Computed values

Crystal, Space group, Functional, DOS within ~0.2 eV of E_F [states/eV per atom], Fermi velocity averaged over the Fermi surface [10⁵ m/s], Spin polarisation near the Fermi level [%], Largest on-site spin moment [Bohr magnetons]
NiRhCoAl, Pmmm, MS-PBEl, 0.672, 3.592, -40.12, 1.880